Simulation summary

According to r²SCAN ΔSCF on r²SCAN+rVV10 geometries, an O atom (bonded to O and Si of the surface) of adsorbed atomic O on amorphous SiO2 with a surface Si-CH3 density of 4.1 nm⁻² (surface coverage 0.69 nm⁻²) (remark: its lab check passed, but had no case like this; one small patch, and a learned potential made the glass; at best metastable, as a reacted form is lower; a bond of the surface opens) has an initial-state component of the O 1s binding energy shift with respect to the substrate line of 1.18 eV.